DFT results

amorphous In-Ga-Zn oxide (In:Ga:Zn = 2:3:1), O atom (bonded to 3 Ga and 1 Zn; to 1 In and 3 Ga without the defect; 3.01 Å from the defect) at interstitial H (charge -1; as a hydroxyl; nearest metals Ga at 2.3 Å, Ga at 2.4 Å, In at 2.7 Å, In at 2.8 Å and In at 3.0 Å) | DFT (r2SCAN) (remark: such values missed their lab check; a learned potential made the glass; metals trap two of the electrons, and in HSE06 such forms are almost never as stable as charge +1; includes a lasting rearrangement of the glass) | quadrupole coupling C_Q of ¹⁷O: 2.05 MHz | field-gradient asymmetry η: 0.88